Computed values

With HSE06 on r²SCAN geometries, we obtain for an O atom (bonded to 1 Ga and 3 Zn; 3.20 Å from the defect) at an O vacancy (charge +2; the missing O was bonded to 1 In, 1 Ga and 2 Zn; nearest metals Ga at 2.2 Å, In at 2.4 Å, Zn at 2.7 Å, Zn at 2.9 Å and Ga at 3.3 Å) in amorphous InGaZnO4 (cooled at 270 K/ps) (remark: such values missed their lab check; a learned potential made the glass) a C_Q (e²qQ/h) of ¹⁷O of -3.36 MHz.